Computed values

a-InGaZnO₄ model prepared by cooling at 270 K/ps, H atom (neighbours Ga at 1.74 Å (which has 4 O), In at 1.97 Å (4 O); nearest O at 2.45 and 2.50 Å) at an O vacancy holding two H (charge 0; as two H on metals; the missing O was bonded to 2 In and 2 Ga; nearest metals Ga at 1.8 Å, In at 2.1 Å, Ga at 2.4 Å, In at 2.5 Å and In at 3.6 Å) by HSE06 on r²SCAN geometries (remark: such values missed their lab check, which had only other elements; a learned potential made the glass) => electric quadrupole coupling constant C_Q of the ²H nucleus 0.072 MHz, η (EFG) 0.05
amorphous In-Zn-O with In:Zn = 1:2, H atom (neighbours Zn at 1.60 Å (which has 3 O), In at 2.25 Å (4 O); nearest O at 2.44 and 2.56 Å) at interstitial H (charge -1; as H on metal; nearest metals Zn at 1.6 Å, In at 2.3 Å, In at 2.5 Å, Zn at 2.8 Å and In at 3.1 Å) by HSE06 on r²SCAN geometries (remark: such values missed their lab check, which had only other elements; a learned potential made the glass; the structure isn't a minimum in HSE06; usually not the lowest form at this charge; includes a lasting rearrangement of the glass) => electric quadrupole coupling constant C_Q of the ²H nucleus 0.048 MHz, η (EFG) 0.38
amorphous oxide with a metal composition of In:Ga:Zn = 1:3:2, H atom (of a hydroxyl; nearest O at 0.970 and 2.67 Å; its O has Ga at 1.99 Å (which has 5 O), Ga at 2.00 Å (4 O), In at 2.44 Å (6 O)) at interstitial H (charge +1; as a hydroxyl; nearest metals Ga at 2.5 Å, Ga at 2.6 Å, In at 2.9 Å, In at 3.3 Å and Zn at 3.5 Å) by HSE06 on r²SCAN geometries (remark: such values missed their lab check, which had only other elements; a learned potential made the glass) => electric quadrupole coupling constant C_Q of the ²H nucleus 0.292 MHz, η (EFG) 0.03
amorphous In-Zn-O with In:Zn = 1:5, H atom (of a hydroxyl; nearest O at 1.008 and 1.61 Å; its O has Zn at 2.00 Å (which has 3 O), Zn at 2.03 Å (4 O), Zn at 2.08 Å (5 O)) at interstitial H (charge -1; as a hydroxyl; nearest metals Zn at 2.3 Å, Zn at 2.3 Å, Zn at 2.6 Å, Zn at 2.7 Å and Zn at 2.9 Å) by HSE06 on r²SCAN geometries (remark: such values missed their lab check, which had only other elements; a learned potential made the glass; it may ionize in a larger cell; metals trap two of the electrons, and in HSE06 such forms are almost never as stable as charge +1) => electric quadrupole coupling constant C_Q of the ²H nucleus 0.180 MHz, η (EFG) 0.09
amorphous oxide with a metal composition of In:Ga:Zn = 2:1:1, H atom (neighbours In at 1.88 Å (which has 5 O), In at 1.93 Å (4 O); nearest O at 2.52 and 2.66 Å) at interstitial H (charge -1; as H on metal; nearest metals In at 1.9 Å, In at 1.9 Å, In at 2.9 Å, Zn at 3.3 Å and Ga at 3.4 Å) by LAK on r²SCAN geometries (remark: such values missed their lab check, which had only other elements; a learned potential made the glass; usually not the lowest form at this charge) => electric quadrupole coupling constant C_Q of the ²H nucleus 0.072 MHz, η (EFG) 0.09
amorphous In-Ga-O with In:Ga = 3:1, H atom (of a hydroxyl; nearest O at 0.989 and 1.89 Å; its O has Ga at 2.12 Å (which has 5 O), In at 2.23 Å (5 O), In at 2.25 Å (5 O)) at interstitial H (charge +1; as a hydroxyl; nearest metals In at 2.4 Å, Ga at 2.6 Å, In at 2.7 Å, In at 2.9 Å and Ga at 3.2 Å) by LAK on r²SCAN geometries (remark: such values missed their lab check, which had only other elements; a learned potential made the glass) => electric quadrupole coupling constant C_Q of the ²H nucleus 0.228 MHz, η (EFG) 0.03
amorphous In-Ga-O with In:Ga = 1:2, H atom (neighbours Ga at 1.59 Å (which has 3 O); nearest O at 2.56 and 2.68 Å) at an O vacancy holding one H (charge +1; as H on metal; the missing O was bonded to 1 In and 2 Ga; nearest metals Ga at 1.9 Å, Ga at 2.0 Å, In at 2.3 Å, In at 3.3 Å and Ga at 3.5 Å) by LAK on r²SCAN geometries (remark: such values missed their lab check, which had only other elements; a learned potential made the glass) => electric quadrupole coupling constant C_Q of the ²H nucleus 0.069 MHz, η (EFG) 0.12
amorphous oxide with a metal composition of In:Ga:Zn = 3:1:1, H atom (neighbours Zn at 1.93 Å (which has 3 O), In at 1.94 Å (4 O); nearest O at 2.74 and 2.81 Å) at an O vacancy holding one H (charge +1; as H on metal; the missing O was bonded to 2 In and 2 Zn; nearest metals Zn at 2.0 Å, In at 2.1 Å, In at 2.4 Å, Zn at 2.6 Å and Zn at 3.1 Å) by LAK on r²SCAN geometries (remark: such values missed their lab check, which had only other elements; a learned potential made the glass; the sign means little, as η is near 1) => electric quadrupole coupling constant C_Q of the ²H nucleus 0.030 MHz, η (EFG) 0.94
amorphous In-Ga-O with In:Ga = 1:5, H atom (neighbours Ga at 1.55 Å (which has 4 O), Ga at 2.04 Å (4 O); nearest O at 2.47 and 2.53 Å) at an O vacancy holding one H (charge -1; as H on metal; the missing O was bonded to 3 Ga; nearest metals Ga at 2.1 Å, Ga at 2.2 Å, Ga at 2.3 Å, Ga at 3.1 Å and Ga at 3.7 Å) by LAK on r²SCAN geometries (remark: such values missed their lab check, which had only other elements; a learned potential made the glass; metals trap two of the electrons, and in HSE06 such forms are almost never as stable as charge +1; includes a lasting rearrangement of the glass) => electric quadrupole coupling constant C_Q of the ²H nucleus 0.100 MHz, η (EFG) 0.04
amorphous oxide with a metal composition of In:Ga:Zn = 5:1:6, H atom (of a hydroxyl; nearest O at 0.970 and 2.22 Å; its O has Zn at 2.05 Å (which has 4 O), In at 2.37 Å (5 O), In at 2.41 Å (6 O)) at interstitial H (charge -1; as a hydroxyl; nearest metals Zn at 2.4 Å, Zn at 2.5 Å, In at 2.6 Å, In at 2.6 Å and In at 3.1 Å) by LAK on r²SCAN geometries (remark: such values missed their lab check, which had only other elements; a learned potential made the glass; it may ionize in a larger cell; metals trap two of the electrons, and in HSE06 such forms are almost never as stable as charge +1; includes a lasting rearrangement of the glass) => electric quadrupole coupling constant C_Q of the ²H nucleus 0.291 MHz, η (EFG) 0.04
amorphous In-Zn-O with In:Zn = 1:3, H atom (of a hydroxyl; nearest O at 0.988 and 2.70 Å; its O has Zn at 2.07 Å (which has 4 O), Zn at 2.13 Å (4 O), Zn at 2.24 Å (4 O)) at interstitial H (charge -1; as a hydroxyl; nearest metals Zn at 2.2 Å, Zn at 2.4 Å, Zn at 2.4 Å, Zn at 2.4 Å and Zn at 2.4 Å) by r²SCAN (remark: such values missed their lab check, which had only other elements; a learned potential made the glass; it may ionize in a larger cell; metals trap two of the electrons, and in HSE06 such forms are almost never as stable as charge +1) => electric quadrupole coupling constant C_Q of the ²H nucleus 0.240 MHz, η (EFG) 0.02
amorphous In-Ga-Zn oxide (In:Ga:Zn = 1:3:6), H atom (of a hydroxyl; nearest O at 0.974 and 1.85 Å; its O has Zn at 1.96 Å (which has 4 O), Zn at 1.96 Å (5 O)) at interstitial H (charge -1; as a hydroxyl; nearest metals Zn at 2.4 Å, Zn at 2.4 Å, Zn at 2.6 Å, Zn at 2.7 Å and In at 2.7 Å) by r²SCAN (remark: such values missed their lab check, which had only other elements; a learned potential made the glass; it may ionize in a larger cell; metals trap two of the electrons, and in HSE06 such forms are almost never as stable as charge +1) => electric quadrupole coupling constant C_Q of the ²H nucleus 0.262 MHz, η (EFG) 0.04
amorphous oxide with a metal composition of In:Ga:Zn = 2:1:2, H atom (neighbours Zn at 1.79 Å (which has 4 O), In at 1.83 Å (5 O); nearest O at 2.50 and 2.64 Å) at interstitial H (charge -1; as H on metal; nearest metals Zn at 1.8 Å, In at 1.8 Å, Zn at 3.0 Å, Ga at 3.0 Å and In at 3.0 Å) by HSE06 on r²SCAN geometries (remark: such values missed their lab check, which had only other elements; a learned potential made the glass; usually not the lowest form at this charge; includes a lasting rearrangement of the glass) => electric quadrupole coupling constant C_Q of the ²H nucleus 0.075 MHz, η (EFG) 0.07
amorphous In-Ga-Zn oxide (In:Ga:Zn = 4:1:1), H atom (neighbours In at 1.87 Å (which has 4 O), Zn at 2.18 Å (3 O), In at 2.30 Å (5 O); nearest O at 2.73 and 2.73 Å) at an O vacancy holding one H (charge +1; as H on metal; the missing O was bonded to 3 In and 1 Zn; nearest metals In at 2.0 Å, In at 2.2 Å, Zn at 2.3 Å, In at 2.4 Å and Zn at 3.2 Å) by HSE06 on r²SCAN geometries (remark: such values missed their lab check, which had only other elements; a learned potential made the glass) => electric quadrupole coupling constant C_Q of the ²H nucleus 0.037 MHz, η (EFG) 0.40
amorphous oxide with a metal composition of In:Ga:Zn = 1:2:1, H atom (neighbours Zn at 1.66 Å (which has 4 O), In at 1.81 Å (4 O); nearest O at 2.44 and 2.62 Å) at an O vacancy holding one H (charge -1; as H on metal; the missing O was bonded to 1 In, 1 Ga and 1 Zn; nearest metals In at 2.0 Å, Zn at 2.1 Å, Ga at 2.6 Å, Ga at 3.2 Å and Zn at 3.5 Å) by LAK on r²SCAN geometries (remark: such values missed their lab check, which had only other elements; a learned potential made the glass; metals trap two of the electrons, and in HSE06 such forms are almost never as stable as charge +1; includes a lasting rearrangement of the glass) => electric quadrupole coupling constant C_Q of the ²H nucleus 0.090 MHz, η (EFG) 0.09